crystal & space group & system & theory & result \\
\hline
β-strontium orthosilicate & - & temperature: 300, mass of: Sr, mass: 40.1 & Boltzmann equation in r2SCAN, with Sr's mass set to 40.1 & mean lattice thermal conductivity at 300 K by the Boltzmann equation in r2SCAN, with one element's mass changed 2.44 W/(m K); lattice thermal conductivity in its best direction at 300 K by the Boltzmann equation in r2SCAN, with one element's mass changed 3.06 W/(m K); lattice thermal conductivity in its worst direction at 300 K by the Boltzmann equation in r2SCAN, with one element's mass changed 2.06 W/(m K); ratio of the best direction's lattice thermal conductivity to the worst's at 300 K by the Boltzmann equation in r2SCAN, with one element's mass changed 1.48; mean lattice thermal conductivity with one isotope of each element at 300 K by the Boltzmann equation in r2SCAN, with one element's mass changed 2.45 W/(m K); mean width of the phonons, as a share of their frequency, at 300 K by the Boltzmann equation in r2SCAN, with one element's mass changed 2.95 % \\
ReNi7 & Fm-3m & - & r2SCAN meta-GGA & bulk modulus 240 GPa \\
In3 La1 N4 & Cm, #8 & - & r2SCAN meta-GGA & volume 17 Å³/atom \\
RbAu3Sn4 & P4/mmm & - & r2SCAN meta-GGA & bulk modulus 59 GPa \\
Mg1 Sb2 Sn1 & I-42d, #122 & - & r2SCAN+rVV10 with the gap of HSE06, with independent particles & film's extinction coefficient k at 193 nm 2.30; film's refractive index n at 193 nm 1.04 \\
Ca9 O2 Pb3 & P-3m1, #164 & (01-12) surface & r2SCAN meta-GGA & ionization energy 2.1 eV \\
Bi2 Nd1 Zn1 & P4/nmm, #129 & (100) surface & r2SCAN+rVV10 & surface energy 0.6 J/m2 \\
Ba4 Ga1 Sn3 & Pmm2, #25 & - & r2SCAN+rVV10 & calculated band gap 0.0 eV \\